| Compound | Space group | Case | Functional | Remark | Result |
|---|---|---|---|---|---|
| Zr6InC | R-3 | (11-20) surface, 8.5 Å film | GGA-PBEsol | - | E_vac − E_F 3.48 eV |
| BaSrMgPd (11-20) | R3m | 11.4 Å film | r²SCAN | - | surface energy 0.44 J/m^2 |
| antiperovskite Ba3SnO | Pm-3m | - | r²SCAN | - | Voigt–Reuss–Hill shear modulus 27.90 GPa; VRH Young's modulus 68.10 GPa; C11 75.93 GPa; C12 22.94 GPa; C44 28.88 GPa; Poisson's ratio (Voigt–Reuss–Hill average) 0.221 |
| Ba3MgAg2 | P4/mmm | neutral Ag vacancy, 24-atom cell | MN15-L | - | DOS within ~0.4 eV of E_F 1.045 states/eV per atom |
| BaMo3Te3 | - | film, in (0001) orientation,, about 11 Å thick, with Tl for the outermost Ba | optB88-vdW | - | E_vac − E_F 3.89 eV |
| Ir2CoAl4 | R-3m | neutral Ir antisite on the Al site (Ir_Al) (13-fold site), 28-atom cell | r²SCAN | - | DOS within ~0.4 eV of E_F 0.545 states/eV per atom |
| Y6Cu2Zn3Ag | I4mm | - | GGA-PBEsol | doubtful: the k-mesh, or the interpolation on it, may be too coarse | mixing energy relative to Y3CuZn2 and Y3CuAg2 in the P4/mmm structure 1.645 meV per atom |
| Ru2CuO6 | P42/mnm | neutral H at an interstitial site (H_i), 36-atom cell, from the pure elements | PET-OMAD-S (machine-learned potential) | - | formation enthalpy -1.00 eV |
| In2Sb2TeS5 | Cm | - | r²SCAN+D3(BJ) | - | electron effective mass m* 0.37 m₀ |
| TiNb2Ru3 (11-20) | P-3m1 | 8.8 Å film | HSE12 | doubtful: it includes the strain energy of another functional's geometry | surface energy 2.18 J/m^2 |
| RhPtPd2Ga2 | - | (110) film, about 7 Å thick (on the ordered crystal's own axes), with Sn for the outermost Ga | r²SCAN | - | theoretical band gap E_g 0.00 eV |
| HfBiTe | R-3m | sheet, 2 layers | mBEEF | - | E_vac − E_F 5.06 eV |
| FeBi2F8 (110) | C2/m | 11.5 Å film | r²SCAN+rVV10 | - | maximum spin magnetic moment on a single atom 3.528 μB |
| Li2MnTeO6 (100) | C2 | 4.7 Å film | HISS | - | electron affinity χ 4.18 eV |
| V5Se2S2 | C2/m | neutral V vacancy (next to 2 S, 2 Se and 8 V), 27-atom cell, from the pure elements | LDA | doubtful: it includes the strain energy of another functional's geometry | formation enthalpy 1.96 eV |
| HfCoSi | Pnma | (010) surface, 3.8 Å film | vdW-DF-C09 | - | DOS within ~0.2 eV of E_F 0.976 states/eV per atom |